Simulation summary

Task: estimate the RPBE ΔSCF on r²SCAN+rVV10 geometries result for a surface Cu atom (bonded to 9 Cu, and to O of the adsorbate; 0.1 Å above the adsorbate-free surface's top heavy atom) beside intact adsorbed H2O on bare Cu(111) (coverage 1.14 per nm²).
Answer: core-level Cu 2p3/2 binding energy (from the Fermi level, calibrated to one measured line) 932.43 eV and core-level Cu 2p3/2 binding-energy shift (relative to the substrate's own line) -0.38 eV